{"formula": "surface reaction RuF2_ads → RuF_ads + F_ads on single-crystal Ru(0001)", "xc": "r2SCAN+rVV10//rev-vdW-DF2", "remark": "the same calculation in rev-vdW-DF2 missed its lab check", "activation energy from the adsorbed reactant [eV]": 0.18}
{"formula": "the reaction CH2CHO* → CH2CH* + O* on Mo(110)", "xc": "RPBE//rev-vdW-DF2", "activation energy from the adsorbed reactant [eV]": 0.61}